DFT results

Q: What does DFT (r2SCAN) give for Zr2As (I4/mmm) (-1% uniaxial deformation along [001]) (remark: without LO-TO splitting)?
A: The highest zone-center phonon is 277 cm⁻¹.

Task: estimate the DFT (PBEsol) result for In2CuO4 (P4/ncc) (using the Bi2CuO4 cell parameters) (remark: without LO-TO splitting).
Answer: highest zone-center phonon 493 cm⁻¹